First-principles data

Within r2SCAN, monoclinic KH₂PO₃S (Cm, monoclinic) is found to have a powder SHG coefficient of 1.48 pm/V, a max. d_SHG (all polarizations parallel) of 2.74 pm/V and a Miller coefficient of 0.346 pm/V.
InSbSe (Cm) was studied in r²SCAN and r²SCAN+rVV10, where its maximum Pockels coefficient r_max equals 7.00 pm/V, its max. electro-optic FOM (n³r) equals 141 pm/V and its maximum electro-optic figure of merit n³r/ε (ε along the field) equals 16.9 pm/V.